Calculated properties

HISS+SOC predicts that Ga4TeSe3 [Pm] (remark: doubtful: it includes the strain energy of another functional's geometry) has an energy relative to the composition-weighted average of GaSe and GaTe in their R3m forms of 17.19 meV atom⁻¹.